Q: What does r²SCAN+rVV10 give for monoclinic (P21/c) Hf0.25Zr0.75O2 with Mg on 6.25% of the cation sites and compensating vacancies on 3.12% of the O sites (stress-free, one quasi-random Zr23Hf7Mg2O62 cell)?
A: The CN_eff(Mg) is 5.7, the mean bond distance of Mg to its bonded neighbours is 2.110 Å, the CN_eff(Zr) is 6.5, the mean bond distance of Zr to its bonded neighbours is 2.133 Å, the CN_eff(Hf) is 6.6 and the mean bond distance of Hf to its bonded neighbours is 2.122 Å.